Computed values

r²SCAN+U run on cubic CdCu3O12Ti4 (space group #204) finished: frequency of the uppermost O NQR line = 0.469 MHz
r²SCAN+rVV10 run on cubic AsFr2I6Rb (space group #225) finished: frequency of the uppermost I NQR line = 224 MHz
r2SCAN meta-GGA run on cubic CaO6PuRb2 (space group #225) finished: frequency of the uppermost O NQR line = 0.980 MHz
r²SCAN+rVV10 run on cubic Cl6ErLiRb2 (space group #225) finished: frequency of the uppermost Cl NQR line = 3.69 MHz
r²SCAN+rVV10 run on cubic AgBr6Cs2Rh (space group #225) finished: frequency of the uppermost Br NQR line = 173 MHz
r2SCAN meta-GGA run on cubic Ba2InO6Re (space group #225) finished: frequency of the uppermost O NQR line = 1.27 MHz
r²SCAN+rVV10 run on rhombohedral Br6Li2Sn (space group #148) finished: frequency of the uppermost Br NQR line = 130 MHz
r²SCAN+rVV10 run on cubic Cl6Cs2KSm (space group #225) finished: frequency of the uppermost Cl NQR line = 1.30 MHz
r2SCAN meta-GGA run on cubic silver molybdate finished: frequency of the uppermost O NQR line = 0.536 MHz
r2SCAN meta-GGA run on cubic Ba2O6TaZn (space group #225) finished: frequency of the uppermost O NQR line = 0.802 MHz
r2SCAN meta-GGA run on Ti2RhPd (space group P4/mmm) finished: frequency of the uppermost Pd NQR line = 1.74 MHz
r2SCAN meta-GGA run on Ba2InZrO6 (space group Fm-3m) finished: frequency of the uppermost O NQR line = 0.432 MHz